Relaxed structures from a DFT study of these cases:
- bis(cyclopentadienyl)nickel adsorbed on bare Cu(111)
- the reaction NiCp2 → Ni(C5H5)* + C5H5* (NiCp2 = bis(cyclopentadienyl)nickel) on bare Cu(111)
- the reaction NiCp2 → C10H9Ni* + H* (by C-H scission; NiCp2 = bis(cyclopentadienyl)nickel) on bare Cu(111)

They can include metastable forms and reference structures, such as a clean host or a free molecule. Learned potentials proposed many of the starting structures, and made any amorphous part.

A slab (C10Cu64H10Ni, net moment 1.8 μB), relaxed in r2SCAN+rVV10 with the first 32 atoms held:
85
Lattice="10.07 0 0 -5.035 8.7209 0 0 0 27.5" pbc="T T F"
Cu 0 1.454 6
Cu 2.518 1.454 6
Cu 5.035 1.454 6
Cu 7.552 1.454 6
Cu -1.259 3.634 6
Cu 1.259 3.634 6
Cu 3.776 3.634 6
Cu 6.294 3.634 6
Cu -2.518 5.814 6
Cu 0 5.814 6
Cu 2.518 5.814 6
Cu 5.035 5.814 6
Cu -3.776 7.994 6
Cu -1.259 7.994 6
Cu 1.259 7.994 6
Cu 3.776 7.994 6
Cu 1.259 0.727 8.056
Cu 3.776 0.727 8.056
Cu 6.294 0.727 8.056
Cu 8.811 0.727 8.056
Cu 0 2.907 8.056
Cu 2.518 2.907 8.056
Cu 5.035 2.907 8.056
Cu 7.552 2.907 8.056
Cu -1.259 5.087 8.056
Cu 1.259 5.087 8.056
Cu 3.776 5.087 8.056
Cu 6.294 5.087 8.056
Cu -2.518 7.267 8.056
Cu 0 7.267 8.056
Cu 2.518 7.267 8.056
Cu 5.035 7.267 8.056
Cu 2.511 0.002 10.103
Cu 5.027 0.006 10.134
Cu 7.543 0.002 10.103
Cu 10.062 0.007 10.095
Cu 1.25 2.185 10.096
Cu 3.771 2.184 10.104
Cu 6.283 2.184 10.104
Cu 8.805 2.185 10.096
Cu -0.008 4.363 10.095
Cu 2.507 4.363 10.094
Cu 5.027 4.366 10.099
Cu 7.548 4.363 10.094
Cu -1.267 6.547 10.102
Cu 1.252 6.547 10.102
Cu 3.77 6.544 10.099
Cu 6.285 6.544 10.099
Cu -0.009 1.459 12.141
Cu 2.497 1.464 12.124
Cu 7.553 1.464 12.123
Cu -1.268 3.638 12.14
Cu 1.249 3.638 12.141
Cu 3.762 3.652 12.131
Cu 6.288 3.652 12.13
Cu -2.534 5.812 12.132
Cu -0.009 5.805 12.121
Cu 2.515 5.811 12.132
Cu 5.025 5.82 12.145
Cu -3.796 7.996 12.133
Cu 3.777 7.996 12.133
Cu 5.025 1.485 12.16
Cu -1.286 7.987 12.154
Cu 1.267 7.986 12.155
C 5.025 1.29 14.845
C 3.875 0.446 14.863
C 6.182 0.454 14.859
H 2.847 0.776 14.892
H 7.208 0.792 14.885
H 5.022 2.369 14.884
H -1.346 6.938 14.922
H 1.35 6.948 14.918
C -0.716 7.813 14.873
C 0.713 7.818 14.87
Ni 5.032 0.089 16.653
C 3.884 0.479 18.429
C 6.184 0.473 18.428
H 2.859 0.816 18.406
H 7.211 0.803 18.405
C 5.036 1.312 18.422
H 5.04 2.391 18.393
H -1.352 6.975 18.427
H 1.338 6.968 18.427
C -0.716 7.847 18.44
C 0.706 7.843 18.44

A slab (C10Cu64H10Ni, net moment 1.8 μB), relaxed in r2SCAN+rVV10 with the first 32 atoms held:
85
Lattice="10.07 0 0 -5.035 8.7209 0 0 0 27.5" pbc="T T F"
Cu 0 1.454 6
Cu 2.518 1.454 6
Cu 5.035 1.454 6
Cu 7.552 1.454 6
Cu -1.259 3.634 6
Cu 1.259 3.634 6
Cu 3.776 3.634 6
Cu 6.294 3.634 6
Cu -2.518 5.814 6
Cu 0 5.814 6
Cu 2.518 5.814 6
Cu 5.035 5.814 6
Cu -3.776 7.994 6
Cu -1.259 7.994 6
Cu 1.259 7.994 6
Cu 3.776 7.994 6
Cu 1.259 0.727 8.056
Cu 3.776 0.727 8.056
Cu 6.294 0.727 8.056
Cu 8.811 0.727 8.056
Cu 0 2.907 8.056
Cu 2.518 2.907 8.056
Cu 5.035 2.907 8.056
Cu 7.552 2.907 8.056
Cu -1.259 5.087 8.056
Cu 1.259 5.087 8.056
Cu 3.776 5.087 8.056
Cu 6.294 5.087 8.056
Cu -2.518 7.267 8.056
Cu 0 7.267 8.056
Cu 2.518 7.267 8.056
Cu 5.035 7.267 8.056
Cu 2.507 0.004 10.093
Cu 5.026 0.005 10.098
Cu 7.545 0.005 10.098
Cu 10.065 0.004 10.093
Cu 1.251 2.185 10.102
Cu 3.768 2.184 10.097
Cu 6.286 2.185 10.101
Cu 8.804 2.184 10.097
Cu -0.004 4.369 10.115
Cu 2.506 4.369 10.115
Cu 5.028 4.365 10.097
Cu 7.544 4.365 10.098
Cu -1.266 6.545 10.103
Cu 1.251 6.539 10.118
Cu 3.768 6.545 10.103
Cu 6.286 6.549 10.093
Cu -0.012 1.453 12.133
Cu 2.51 1.452 12.134
Cu 5.025 1.459 12.144
Cu 7.543 1.459 12.143
Cu -1.282 3.631 12.125
Cu 1.25 3.622 12.148
Cu 3.78 3.631 12.126
Cu 6.284 3.639 12.145
Cu -2.539 5.821 12.131
Cu 5.037 5.821 12.131
Cu -3.786 8.001 12.14
Cu -1.277 8.01 12.13
Cu 1.249 8.014 12.125
Cu 3.775 8.01 12.129
Cu -0.032 5.829 12.158
Cu 2.529 5.828 12.157
C 1.285 6.428 14.833
H 1.326 7.508 14.837
C 1.912 4.209 14.91
C 0.49 4.264 14.906
C 2.406 5.548 14.862
C 0.099 5.636 14.852
H 3.444 5.844 14.902
H -0.913 6.01 14.888
H 2.513 3.314 14.967
H -0.179 3.417 14.958
Ni 1.234 5.271 16.665
H 0.072 7.314 18.337
H -1.007 4.853 18.436
C 2.032 6.245 18.409
C 0.617 6.385 18.398
H 2.749 7.049 18.358
H 1.002 3.067 18.521
C 1.109 4.14 18.495
H 3.324 4.424 18.472
C 2.335 4.857 18.469
C 0.047 5.084 18.45

A slab (C10Cu64H10Ni, net moment 1.8 μB), relaxed in r2SCAN+rVV10 with the first 32 atoms held:
85
Lattice="10.07 0 0 -5.035 8.7209 0 0 0 27.5" pbc="T T F"
Cu 0 1.454 6
Cu 2.518 1.454 6
Cu 5.035 1.454 6
Cu 7.552 1.454 6
Cu -1.259 3.634 6
Cu 1.259 3.634 6
Cu 3.776 3.634 6
Cu 6.294 3.634 6
Cu -2.518 5.814 6
Cu 0 5.814 6
Cu 2.518 5.814 6
Cu 5.035 5.814 6
Cu -3.776 7.994 6
Cu -1.259 7.994 6
Cu 1.259 7.994 6
Cu 3.776 7.994 6
Cu 1.259 0.727 8.056
Cu 3.776 0.727 8.056
Cu 6.294 0.727 8.056
Cu 8.811 0.727 8.056
Cu 0 2.907 8.056
Cu 2.518 2.907 8.056
Cu 5.035 2.907 8.056
Cu 7.552 2.907 8.056
Cu -1.259 5.087 8.056
Cu 1.259 5.087 8.056
Cu 3.776 5.087 8.056
Cu 6.294 5.087 8.056
Cu -2.518 7.267 8.056
Cu 0 7.267 8.056
Cu 2.518 7.267 8.056
Cu 5.035 7.267 8.056
Cu 2.509 0.006 10.101
Cu 5.025 0.006 10.099
Cu 7.545 0.005 10.097
Cu 10.063 0.005 10.099
Cu 1.252 2.186 10.101
Cu 3.767 2.186 10.102
Cu 6.284 2.186 10.1
Cu 8.803 2.186 10.1
Cu -0.008 4.365 10.103
Cu 2.509 4.363 10.101
Cu 5.026 4.365 10.102
Cu 7.544 4.366 10.103
Cu -1.268 6.545 10.103
Cu 1.249 6.544 10.099
Cu 3.769 6.544 10.099
Cu 6.286 6.544 10.101
Cu -0.008 1.461 12.132
Cu 2.508 1.459 12.142
Cu 5.024 1.461 12.14
Cu 7.54 1.459 12.131
Cu -1.27 3.64 12.141
Cu 1.249 3.64 12.143
Cu 3.766 3.64 12.143
Cu 6.283 3.64 12.142
Cu -2.529 5.82 12.143
Cu -0.011 5.82 12.142
Cu 2.508 5.818 12.131
Cu 5.025 5.82 12.142
Cu -3.786 7.999 12.136
Cu -1.27 8.001 12.139
Cu 1.248 8.002 12.126
Cu 3.765 7.999 12.134
H -0.111 0.266 14.722
H 0.686 8.052 14.726
H 7.958 2.057 14.822
H 2.697 6.267 14.821
C 9.526 0.681 15.622
C 1.125 7.638 15.625
C 8.465 1.628 15.675
C 2.188 6.693 15.675
Ni 2.81 8.521 16.625
C -0.175 0.356 16.955
C 8.175 1.887 17.04
C 2.481 6.434 17.04
C 0.762 7.964 16.958
H -4.448 8.371 17.246
H 0 8.67 17.251
H 7.407 2.548 17.41
H 3.252 5.774 17.407
C 9.055 1.096 17.833
C 1.604 7.224 17.834
H 9.07 1.053 18.911
H 1.591 7.267 18.913

A slab (C10Cu64H10Ni, net moment 0.8 μB), relaxed in r2SCAN+rVV10 with the first 32 atoms held:
85
Lattice="10.07 0 0 -5.035 8.7209 0 0 0 27.5" pbc="T T F"
Cu 0 1.454 6
Cu 2.518 1.454 6
Cu 5.035 1.454 6
Cu 7.552 1.454 6
Cu -1.259 3.634 6
Cu 1.259 3.634 6
Cu 3.776 3.634 6
Cu 6.294 3.634 6
Cu -2.518 5.814 6
Cu 0 5.814 6
Cu 2.518 5.814 6
Cu 5.035 5.814 6
Cu -3.776 7.994 6
Cu -1.259 7.994 6
Cu 1.259 7.994 6
Cu 3.776 7.994 6
Cu 1.259 0.727 8.056
Cu 3.776 0.727 8.056
Cu 6.294 0.727 8.056
Cu 8.811 0.727 8.056
Cu 0 2.907 8.056
Cu 2.518 2.907 8.056
Cu 5.035 2.907 8.056
Cu 7.552 2.907 8.056
Cu -1.259 5.087 8.056
Cu 1.259 5.087 8.056
Cu 3.776 5.087 8.056
Cu 6.294 5.087 8.056
Cu -2.518 7.267 8.056
Cu 0 7.267 8.056
Cu 2.518 7.267 8.056
Cu 5.035 7.267 8.056
Cu 2.516 0.003 10.088
Cu 5.047 0.001 10.124
Cu 10.059 0.008 10.1
Cu 1.248 2.189 10.105
Cu 3.774 2.175 10.092
Cu 6.291 2.183 10.086
Cu 8.809 2.181 10.085
Cu -2.52 4.363 10.088
Cu -0.008 4.375 10.115
Cu 2.509 4.377 10.105
Cu 5.027 4.367 10.081
Cu -3.776 6.548 10.091
Cu -1.257 6.533 10.115
Cu 3.757 6.538 10.102
Cu 2.497 8.718 10.117
Cu 1.255 6.543 10.166
Cu 2.512 1.457 12.136
Cu 7.556 1.461 12.131
Cu -1.269 3.623 12.139
Cu 1.261 3.618 12.124
Cu 3.781 3.615 12.103
Cu 6.251 3.661 12.11
Cu -2.554 5.798 12.146
Cu 5.052 5.824 12.104
Cu -3.781 8.003 12.137
Cu -1.294 8.017 12.11
Cu 3.796 8.005 12.111
Cu -0.014 1.463 12.165
Cu 5.04 1.493 12.151
Cu -0.054 5.803 12.196
Cu 2.575 5.785 12.204
Cu 1.248 8.031 12.227
Ni 7.443 2.941 13.978
C 1.326 5.287 14.341
C 0.174 6.125 14.321
C 0.63 7.486 14.347
C 2.484 6.112 14.356
C 2.047 7.477 14.366
H 1.319 4.212 14.486
H -0.006 8.34 14.538
H 2.68 8.336 14.543
H -0.832 5.806 14.553
H 3.486 5.782 14.597
H 5.1 3.616 15.474
H -2.901 5.331 15.55
C 6.14 3.351 15.588
C 7.238 4.256 15.626
H 6.07 1.124 15.742
C 6.653 2.03 15.718
C 8.068 2.116 15.827
C -1.64 3.491 15.768
H -0.638 3.882 15.843
H 8.754 1.29 15.943

A slab (C10Cu64H10Ni, net moment 1.4 μB), relaxed in r2SCAN+rVV10 with the first 32 atoms held:
85
Lattice="10.07 0 0 -5.035 8.7209 0 0 0 27.5" pbc="T T F"
Cu 0 1.454 6
Cu 2.518 1.454 6
Cu 5.035 1.454 6
Cu 7.552 1.454 6
Cu -1.259 3.634 6
Cu 1.259 3.634 6
Cu 3.776 3.634 6
Cu 6.294 3.634 6
Cu -2.518 5.814 6
Cu 0 5.814 6
Cu 2.518 5.814 6
Cu 5.035 5.814 6
Cu -3.776 7.994 6
Cu -1.259 7.994 6
Cu 1.259 7.994 6
Cu 3.776 7.994 6
Cu 1.259 0.727 8.056
Cu 3.776 0.727 8.056
Cu 6.294 0.727 8.056
Cu 8.811 0.727 8.056
Cu 0 2.907 8.056
Cu 2.518 2.907 8.056
Cu 5.035 2.907 8.056
Cu 7.552 2.907 8.056
Cu -1.259 5.087 8.056
Cu 1.259 5.087 8.056
Cu 3.776 5.087 8.056
Cu 6.294 5.087 8.056
Cu -2.518 7.267 8.056
Cu 0 7.267 8.056
Cu 2.518 7.267 8.056
Cu 5.035 7.267 8.056
Cu 2.502 0.003 10.075
Cu 5.03 0.008 10.083
Cu 7.554 0.006 10.08
Cu 10.062 0.002 10.087
Cu -1.266 2.204 10.109
Cu 1.249 2.206 10.11
Cu 3.771 2.19 10.091
Cu 6.285 2.189 10.092
Cu -2.512 4.356 10.118
Cu -0.008 4.369 10.138
Cu 2.501 4.36 10.116
Cu 5.031 4.366 10.095
Cu -1.25 6.529 10.12
Cu 1.239 6.531 10.125
Cu 3.765 6.538 10.097
Cu 6.289 6.539 10.092
Cu -0.012 1.431 12.087
Cu 2.518 1.454 12.097
Cu 5.026 1.465 12.132
Cu 7.53 1.46 12.11
Cu 3.777 3.639 12.129
Cu 6.285 3.636 12.138
Cu -2.547 5.817 12.124
Cu 2.528 5.822 12.145
Cu 5.027 5.816 12.139
Cu -3.784 7.991 12.123
Cu -1.281 8.024 12.078
Cu 1.264 8.024 12.09
Cu 3.765 7.992 12.125
Cu -1.256 3.653 12.237
Cu 1.247 3.665 12.219
Cu -0.004 5.802 12.265
H -0.155 7.166 13.945
H -0.862 1.822 14.075
H 1.827 2.269 14.159
Ni 0.077 4.207 14.572
C -0.136 6.347 14.665
C -0.292 2.166 14.937
H -2.312 5.878 14.932
C 1.132 2.372 14.988
H 2.027 6.278 15.228
C -1.293 5.754 15.267
C 1.011 5.973 15.429
C -0.718 1.879 16.274
C 1.529 2.208 16.346
C -0.852 5.024 16.388
C 0.56 5.161 16.489
H 8.329 1.687 16.566
H 2.542 2.311 16.71
H -1.472 4.437 17.046
C 0.397 1.902 17.112
H 1.181 4.69 17.233
H 0.385 1.747 18.182

A slab (C10Cu64H10Ni, net moment 1.8 μB), relaxed in r2SCAN+rVV10 with the first 32 atoms held:
85
Lattice="10.07 0 0 -5.035 8.7209 0 0 0 27.5" pbc="T T F"
Cu 0 1.454 6
Cu 2.518 1.454 6
Cu 5.035 1.454 6
Cu 7.552 1.454 6
Cu -1.259 3.634 6
Cu 1.259 3.634 6
Cu 3.776 3.634 6
Cu 6.294 3.634 6
Cu -2.518 5.814 6
Cu 0 5.814 6
Cu 2.518 5.814 6
Cu 5.035 5.814 6
Cu -3.776 7.994 6
Cu -1.259 7.994 6
Cu 1.259 7.994 6
Cu 3.776 7.994 6
Cu 1.259 0.727 8.056
Cu 3.776 0.727 8.056
Cu 6.294 0.727 8.056
Cu 8.811 0.727 8.056
Cu 0 2.907 8.056
Cu 2.518 2.907 8.056
Cu 5.035 2.907 8.056
Cu 7.552 2.907 8.056
Cu -1.259 5.087 8.056
Cu 1.259 5.087 8.056
Cu 3.776 5.087 8.056
Cu 6.294 5.087 8.056
Cu -2.518 7.267 8.056
Cu 0 7.267 8.056
Cu 2.518 7.267 8.056
Cu 5.035 7.267 8.056
Cu 2.507 0.006 10.1
Cu 5.029 0.007 10.1
Cu 7.545 0.006 10.102
Cu 10.06 0.006 10.103
Cu 1.25 2.183 10.1
Cu 3.768 2.185 10.104
Cu 6.286 2.185 10.103
Cu 8.802 2.184 10.103
Cu -0.01 4.364 10.099
Cu 2.51 4.364 10.1
Cu 5.027 4.365 10.104
Cu 7.544 4.363 10.1
Cu -1.268 6.546 10.096
Cu 1.251 6.547 10.099
Cu 3.77 6.547 10.1
Cu 6.284 6.547 10.101
Cu -0.011 1.46 12.143
Cu 2.506 1.46 12.143
Cu 5.025 1.459 12.144
Cu 7.542 1.459 12.145
Cu -1.27 3.639 12.142
Cu 1.247 3.636 12.129
Cu 3.767 3.639 12.142
Cu 6.284 3.639 12.144
Cu -2.532 5.817 12.126
Cu -0.009 5.819 12.127
Cu 2.51 5.822 12.129
Cu 5.024 5.82 12.144
Cu -3.788 8.001 12.141
Cu -1.269 8.005 12.126
Cu 1.248 8.001 12.142
Cu 3.765 8.001 12.143
H -1.481 6.691 14.436
H 1.546 4.951 14.505
C -1.531 6.709 15.518
C 1.562 4.976 15.587
H -2.574 4.796 15.991
H 2.591 6.908 16.016
H -0.488 8.617 16.019
H 0.508 3.088 16.134
C -2.107 5.704 16.34
C 1.011 3.99 16.449
C 2.114 6.013 16.387
C -1.001 7.728 16.356
Ni -0.001 5.866 16.759
C 1.894 5.675 17.748
C -1.921 6.096 17.693
C -1.239 7.348 17.702
C 1.209 4.424 17.786
H -2.228 5.536 18.563
H 2.175 6.269 18.604
H -0.938 7.898 18.58
H 0.884 3.908 18.677

A slab (C10Cu64H10Ni, net moment 0.8 μB), relaxed in r2SCAN+rVV10 with the first 32 atoms held:
85
Lattice="10.07 0 0 -5.035 8.7209 0 0 0 27.5" pbc="T T F"
Cu 0 1.454 6
Cu 2.518 1.454 6
Cu 5.035 1.454 6
Cu 7.552 1.454 6
Cu -1.259 3.634 6
Cu 1.259 3.634 6
Cu 3.776 3.634 6
Cu 6.294 3.634 6
Cu -2.518 5.814 6
Cu 0 5.814 6
Cu 2.518 5.814 6
Cu 5.035 5.814 6
Cu -3.776 7.994 6
Cu -1.259 7.994 6
Cu 1.259 7.994 6
Cu 3.776 7.994 6
Cu 1.259 0.727 8.056
Cu 3.776 0.727 8.056
Cu 6.294 0.727 8.056
Cu 8.811 0.727 8.056
Cu 0 2.907 8.056
Cu 2.518 2.907 8.056
Cu 5.035 2.907 8.056
Cu 7.552 2.907 8.056
Cu -1.259 5.087 8.056
Cu 1.259 5.087 8.056
Cu 3.776 5.087 8.056
Cu 6.294 5.087 8.056
Cu -2.518 7.267 8.056
Cu 0 7.267 8.056
Cu 2.518 7.267 8.056
Cu 5.035 7.267 8.056
Cu -0.002 0.003 10.081
Cu 2.512 0.004 10.079
Cu 5.034 0.01 10.106
Cu -1.258 2.189 10.09
Cu 1.256 2.201 10.112
Cu 3.78 2.184 10.105
Cu 6.291 2.186 10.09
Cu -2.515 4.368 10.09
Cu 2.494 4.366 10.147
Cu 5.019 4.371 10.08
Cu -3.781 6.547 10.082
Cu -1.248 6.538 10.114
Cu 1.246 6.528 10.148
Cu 3.752 6.533 10.103
Cu 2.512 8.712 10.082
Cu -0.005 4.364 10.17
Cu -0.004 1.424 12.107
Cu 2.528 1.43 12.108
Cu 7.58 1.41 12.113
Cu 3.796 3.624 12.135
Cu 6.262 3.695 12.108
Cu -2.552 5.839 12.112
Cu 5.048 5.842 12.107
Cu -3.776 8.003 12.138
Cu -1.281 8.028 12.11
Cu 1.252 8.029 12.136
Cu 3.798 8.005 12.105
Cu 5.054 1.474 12.207
Cu -1.343 3.594 12.181
Cu 1.243 3.574 12.224
Cu -0.068 5.842 12.225
Cu 2.559 5.846 12.203
Ni 6.544 2.345 13.977
C 2.268 5.64 14.344
C 0.688 3.952 14.357
C 2.079 4.221 14.357
C -0.004 5.212 14.357
C 0.97 6.241 14.357
H 2.857 3.485 14.517
H 0.766 7.293 14.513
H 0.234 2.994 14.566
H -1.055 5.342 14.573
H 3.188 6.147 14.605
H 4.466 1.162 15.545
C 5.398 1.701 15.624
H 6.933 0.069 15.701
C 6.698 1.122 15.699
C 5.547 3.118 15.673
H 4.753 3.848 15.651
C 7.646 2.177 15.78
C 6.935 3.411 15.764
H 7.365 4.398 15.827
H 8.714 2.056 15.859

A slab (C10Cu64H10Ni), relaxed in r2SCAN+rVV10 with the first 32 atoms held:
85
Lattice="10.07 0 0 -5.035 8.7209 0 0 0 27.5" pbc="T T F"
Cu 0 1.454 6
Cu 2.518 1.454 6
Cu 5.035 1.454 6
Cu 7.552 1.454 6
Cu -1.259 3.634 6
Cu 1.259 3.634 6
Cu 3.776 3.634 6
Cu 6.294 3.634 6
Cu -2.518 5.814 6
Cu 0 5.814 6
Cu 2.518 5.814 6
Cu 5.035 5.814 6
Cu -3.776 7.994 6
Cu -1.259 7.994 6
Cu 1.259 7.994 6
Cu 3.776 7.994 6
Cu 1.259 0.727 8.056
Cu 3.776 0.727 8.056
Cu 6.294 0.727 8.056
Cu 8.811 0.727 8.056
Cu 0 2.907 8.056
Cu 2.518 2.907 8.056
Cu 5.035 2.907 8.056
Cu 7.552 2.907 8.056
Cu -1.259 5.087 8.056
Cu 1.259 5.087 8.056
Cu 3.776 5.087 8.056
Cu 6.294 5.087 8.056
Cu -2.518 7.267 8.056
Cu 0 7.267 8.056
Cu 2.518 7.267 8.056
Cu 5.035 7.267 8.056
Cu 0.009 0.018 10.132
Cu 2.497 0 10.14
Cu 7.554 0.009 10.092
Cu 1.261 2.188 10.1
Cu 3.787 2.171 10.105
Cu 6.299 2.179 10.081
Cu 8.808 2.163 10.134
Cu -2.504 4.353 10.09
Cu -0.004 4.356 10.1
Cu 2.491 4.352 10.108
Cu 5.033 4.361 10.067
Cu 3.764 6.541 10.085
Cu -1.259 6.553 10.115
Cu 1.248 6.56 10.12
Cu 6.279 6.56 10.1
Cu -0.022 8.718 10.109
Cu 2.57 1.509 12.114
Cu 3.784 3.665 12.097
Cu 6.276 3.654 12.091
Cu -2.538 5.796 12.085
Cu -0.01 5.823 12.137
Cu 2.501 5.82 12.136
Cu 4.996 5.776 12.104
Cu 3.742 7.961 12.096
Cu -0.005 1.48 12.193
Cu 5.075 1.47 12.154
Cu 7.556 1.46 12.209
Cu -1.283 3.639 12.166
Cu 1.241 3.688 12.199
Cu -3.84 7.916 12.216
Cu -1.286 7.985 12.205
Cu 1.253 7.997 12.191
H 6.29 0.73 13.136
C 1.053 1.341 14.02
C 2.492 1.326 14.194
Ni -0.032 2.899 14.185
C -4.388 8.671 14.182
H 3.081 2.203 14.439
C -3.236 7.858 14.41
H 4.662 8.359 14.381
C -2.096 8.703 14.409
H 7.456 4.17 14.688
H -0.417 5.734 14.676
H -3.244 6.818 14.709
H -1.105 8.418 14.743
C -1.66 3.919 15.128
C -0.489 4.751 15.122
C 0.533 4.083 15.837
C -1.361 2.742 15.853
H 8.038 1.917 16.033
H 1.534 4.447 16.011
C 0.002 2.829 16.263
H 0.543 2.071 16.809

A slab (C10Cu64H10Ni, net moment 0.9 μB), relaxed in r2SCAN+rVV10 with the first 32 atoms held:
85
Lattice="10.07 0 0 -5.035 8.7209 0 0 0 27.5" pbc="T T F"
Cu 0 1.454 6
Cu 2.518 1.454 6
Cu 5.035 1.454 6
Cu 7.552 1.454 6
Cu -1.259 3.634 6
Cu 1.259 3.634 6
Cu 3.776 3.634 6
Cu 6.294 3.634 6
Cu -2.518 5.814 6
Cu 0 5.814 6
Cu 2.518 5.814 6
Cu 5.035 5.814 6
Cu -3.776 7.994 6
Cu -1.259 7.994 6
Cu 1.259 7.994 6
Cu 3.776 7.994 6
Cu 1.259 0.727 8.056
Cu 3.776 0.727 8.056
Cu 6.294 0.727 8.056
Cu 8.811 0.727 8.056
Cu 0 2.907 8.056
Cu 2.518 2.907 8.056
Cu 5.035 2.907 8.056
Cu 7.552 2.907 8.056
Cu -1.259 5.087 8.056
Cu 1.259 5.087 8.056
Cu 3.776 5.087 8.056
Cu 6.294 5.087 8.056
Cu -2.518 7.267 8.056
Cu 0 7.267 8.056
Cu 2.518 7.267 8.056
Cu 5.035 7.267 8.056
Cu -0.003 0.011 10.085
Cu 7.542 0.008 10.112
Cu -1.26 2.182 10.087
Cu 1.247 2.176 10.085
Cu 3.78 2.178 10.1
Cu 6.291 2.179 10.093
Cu -2.518 4.363 10.094
Cu -0.012 4.365 10.11
Cu 2.506 4.37 10.093
Cu 5.025 4.366 10.084
Cu -3.771 6.538 10.101
Cu -1.254 6.546 10.146
Cu 3.761 6.546 10.093
Cu 1.236 6.553 10.125
Cu -2.504 8.713 10.116
Cu -0.004 8.714 10.142
Cu 2.5 1.47 12.118
Cu 5.042 1.507 12.145
Cu 1.269 3.598 12.109
Cu 3.753 3.644 12.131
Cu 6.238 3.666 12.124
Cu -2.558 5.778 12.149
Cu 2.53 5.807 12.13
Cu 5.016 5.829 12.132
Cu -3.799 8 12.117
Cu 3.809 8.002 12.11
Cu -0.007 1.456 12.158
Cu 7.57 1.479 12.157
Cu -1.27 3.608 12.158
Cu -0.001 5.743 12.174
Cu -1.293 8.015 12.216
Cu 1.314 8.032 12.172
Ni 7.398 2.985 14.026
C -0.136 5.99 14.306
C 1.153 6.585 14.305
C -1.103 7.049 14.322
C 1 7.996 14.3
C -0.407 8.282 14.318
H 4.184 0.529 14.511
H -0.344 4.953 14.518
H 2.088 6.056 14.458
H -2.163 6.933 14.509
H 1.783 8.707 14.512
C 6.278 3.634 15.716
H 5.35 4.181 15.651
H 5.606 1.511 15.752
C 7.801 1.911 15.82
C 6.415 2.221 15.755
C -1.548 3.135 15.831
C 7.579 4.198 15.776
H -2.26 5.249 15.794
H 8.24 0.926 15.873
H -0.474 3.229 15.892
